At the r2SCAN level, S at the Σ27 (115) symmetric tilt grain boundary (tilt axis [1-10]) in fcc Cu (on a Cu site at a distance of 3.1 Å from the grain boundary plane, 1 solute atom per 1.00 nm² of boundary) (remark: this method missed its lab check) shows a segregation energy relative to a substitutional site in bulk Cu (negative = favorable segregation) of -0.30 eV.
According to r2SCAN, Mg segregant at the O-terminated Cu(111)/SiO2(0001) coincidence interface (SiO2 as α-quartz) (substitutional at the Cu site under greatest compression, 0.66 nm² per solute, 4:1 supercell matching, rotation 0°, in-plane strain in SiO2 of 2.8% and 2.8%) (remark: not checked against measurements; an idealized interface, with no sites tried inside the SiO2) has a segregation energy relative to a substitutional site in bulk Cu (negative = favorable segregation) of 0.02 eV.
According to r2SCAN, Co at the coincidence interface of Cu(111) with cubic (3C) SiC(111) terminated by Si (substituting on the most open Cu site, one solute atom per 0.72 nm², matched at 13:9 surface cells, rotated by 13.9°, SiC strained by -1.4% and -1.4%) (remark: not checked against measurements; an idealized interface, with no sites tried inside the SiC) has a segregation energy relative to a substitutional site in bulk Cu (negative = favorable segregation) of -0.07 eV.
At the r2SCAN level, Al at the Ta-terminated Cu(111)/B1-TaN(111) coincidence interface (solute on an Cu site, 3.1 Å from the interface, 0.72 nm²/solute, 13:9 matched surface cells, rotated 13.9°, TaN strained by -2.3%/-2.3%) (remark: not checked against measurements; an idealized interface, with no sites tried inside the TaN; the partner has distorted) shows a segregation energy relative to a substitutional site in bulk Cu (negative = favorable segregation) of -0.13 eV.
According to PBEsol, palladium at the coincidence-lattice interface of copper (111) with the titanium-terminated (111) face of TiN (Γ = 1/0.66 atoms/nm², 4:3 interface supercell, twisted by 30°, TiN lattice strained -2.4% and -2.4%) (remark: not checked against measurements; an idealized interface, with no sites tried inside the TiN) has a lowest segregation energy, referenced to a substitutional site in bulk Cu (negative values favour segregation) of -0.27 eV.
According to r2SCAN, Nb at the coincidence interface of Cu(111) with β-Si3N4(0001) (substituting for Cu 0.2 Å from the interface plane, one solute atom per 0.50 nm², matched at 9:1 surface cells, rotated by 0°, Si3N4 strained by -0.3% and -0.3%) (remark: not checked against measurements; an idealized interface, with no sites tried inside the Si3N4) has a segregation energy relative to a substitutional site in bulk Cu (negative = favorable segregation) of -0.60 eV.
At the r2SCAN level, Mg at the Cu(111)/α-Al2O3(0001) coincidence interface with Al-terminated α-Al2O3 (substitutional at the Cu site under greatest compression, 0.72 nm² per solute, 13:4 supercell matching, rotation 13.9°, in-plane strain in Al2O3 of -4.2% and -4.2%) (remark: not checked against measurements; an idealized interface, with no sites tried inside the Al2O3; the cell's two interfaces act on each other across the thin layer) shows a segregation energy relative to a substitutional site in bulk Cu (negative = favorable segregation) of -2.13 eV.
At the rev-vdW-DF2 level, Sn at the coherent interface of Cu(111) with two sheets of h-BN (one solute atom per 0.66 nm², matched at 1:1 surface cells, rotated by 0°, BN strained by 0.7% and 0.7%) (remark: not checked against measurements; an idealized interface, with no sites tried inside the BN) shows a lowest segregation energy, referenced to a substitutional site in bulk Cu (negative values favour segregation) of -1.00 eV.
According to r2SCAN, Al at the Cu(111)/Ta2N(0001) coincidence interface (trigonal Ta2N, Ta-terminated) (solute on an Cu site, 1.0 Å from the interface, 0.72 nm²/solute, 13:9 matched surface cells, rotated 13.9°, Ta2N strained by -1.2%/-1.2%) (remark: not checked against measurements; an idealized interface, with no sites tried inside the Ta2N) has a segregation energy relative to a substitutional site in bulk Cu (negative = favorable segregation) of -0.08 eV.
At the r2SCAN level, Co impurity at the coincidence-matched Cu(111)/Ta(110) (bcc) heterointerface (area per solute 0.78 nm², surface cell ratio 14:10, relative rotation 10.2°, residual Ta strain 3.1% / -2.7%) (remark: not checked against measurements; an idealized interface, with no sites tried inside the Ta) shows a lowest segregation energy, referenced to a substitutional site in bulk Cu (negative values favour segregation) of -0.27 eV.